DFT results

Within HSE06, K2Li2PbO4 (space group C2/m) is found to have a formation energy per atom of -1.5 eV per atom.